First-principles data

MACE-MPA-0 (machine-learned potential) predicts that SnSi₃C₂Ge₂ (#42) (remark: doubtful: it relaxed to a cell whose proportions differ from the given one's by over 8%; without LO-TO splitting) has a highest zone-center phonon frequency of 603 cm-1.
hybrid DFT (HSE06) gives the (101̄0) surface of Sr₂Pt₃Zn₆ (#189) (13.3 Å film) a calculated band gap of 0.00 eV.
PET-MAD-S 1.6 (machine-learned potential) gives the (110) surface of TaNbWMo (F-43m) (9.1 Å film) a surface energy of 2.82 J/m2.
TM gives a 2D sheet of Sn₂S₃Te (#26) (1 layer) (remark: doubtful) an electron affinity of 5.54 eV.
mBEEF predicts that a neutral Ga interstitial (Gaᵢ) in YRh₂GaSi (#129) (30-atom cell) has a density of states within about 0.4 eV of the Fermi level of 0.378 states/eV per atom.
SevenNet-0 (machine-learned potential) predicts that Mg₂AgGaS₄ (#121) has a lowest optical phonon at the zone centre (negative if imaginary) of 65.82 cm⁻¹.
hybrid DFT (HSE06) gives the (100) surface of LaScTiIr2 (I-4m2) (6.4 Å film) a density of states within about 0.2 eV of the Fermi level of 0.491 states/eV per atom.
DFT (r2SCAN) gives the (001) surface of Cd4SnS5 (I4/mmm) (13.6 Å film) a surface energy of 0.45 J/m2.